Computed values

r2SCAN predicts that an In dangling bond (backed by two P and one O) near the interface of Al2O3 on In-terminated InP(001) (0.4 Å into the InP from interface 2, the lower cation-terminated (001) face of InP against Al2O3, total charge 0, reaction: In• + HCl → In-Cl + H) (remark: one path at one site in one model; the released atom ends up bonded, not free; may include a change elsewhere in the stack; not checked against measurements) has an energy of the initial state relative to the neutral dangling bond alone and HCl in the gas of 0.25 eV, an energy of the transition state relative to the neutral dangling bond alone and HCl in the gas of 0.44 eV and an energy of the final state relative to the neutral dangling bond alone and HCl in the gas of -1.17 eV.